According to EAM (force field), Co$_2$PdNi$_2$ (C2/m) has a volume of 12 Å³/atom.

According to HISS, TaWN$_2$ (Imm2) has a volume of 10 Å³/atom.

According to PET-OMat-S (machine-learned potential), Ru$_4$Co$_2$PtNi (Amm2) has a volume of 13 Å³/atom.

According to r²SCAN, Ba$_3$MgTa$_2$Se$_9$ (P-3m1) has a volume of 27 Å³/atom.

According to PBEsol, FeSi5 (I4/mcm) has a volume of 13 Å³/atom.

At the PBEsol level, ZnIrF$_6$ (P-31c) shows a volume of 12 Å³/atom.

At the r²SCAN level, Sc$_2$InO (R-3m) (at a pressure of 4.5 GPa) shows a volume of 16 Å³/atom.

According to r²SCAN, Li$_2$MgCdN$_2$ (R3m) has a volume of 11 Å³/atom.

According to vdW-DF2, Hg$_2$ZnSTe$_2$ (I-4m2) has a volume of 32 Å³/atom.

At the HISS level, Ru7Rh2Ni (P3m1) (-1.5% biaxial strain in the (0001) plane) shows a volume of 13 Å³/atom.

At the r2SCAN+D3(BJ) level, C$_3$H$_3$BrN$_2$S$_3$ (P2$_1$/m) (-1% biaxial strain parallel to (001)) shows a volume of 16 Å³/atom.

At the rev-vdW-DF2 level, ZrTi$_2$Se$_6$ (C2/m) shows a volume of 24 Å³/atom.